r2SCAN run on CoAl (space group Pm-3m), under a constant hydrostatic tension of 2 GPa, in tension along [111], other stresses relaxed, stress and strain counted from the hydrostatic state (remark: run without spin, though a magnetic state lies lower at the highest stress) finished: interatomic distance of the most elongated Co-Al neighbor pair at 12.5% strain in tension = 2.757 angstrom, interatomic distance of the most elongated Co-Al neighbor pair at 15% strain in tension = 2.818 angstrom, interatomic distance of the most elongated Co-Al neighbor pair at 17.5% strain in tension = 2.879 angstrom, interatomic distance of the most elongated Co-Al neighbor pair at 20% strain in tension = 2.940 angstrom, interatomic distance of the most elongated Co-Al neighbor pair at 22.5% strain in tension = 3.002 angstrom, interatomic distance of the most elongated Co-Al neighbor pair at 25% strain in tension = 3.063 angstrom